{"formula": "Al substituting for Cu at the non-ground-state (metastable) Σ5 (310)[001] symmetric tilt boundary in θ-CuAl₂", "case": "substituting for Cu 3.0 Å from the boundary plane, one antisite atom per 0.91 nm²", "xc": "r2SCAN", "remark": "not checked against measurements", "segregation energy from a substitutional site in bulk CuAl2 (negative if bound) [eV]": -0.04}